Computed values

When C₈H₂₂I₆N₂ [P1̄, no. 2] is calculated with r²SCAN+rVV10, the effective mass of electrons is 2.20 m0. When Zr₄TiZn₇ [P1̄, no. 2] is calculated with r2SCAN, the largest on-site spin moment (sphere-integrated) is 0.88 μB.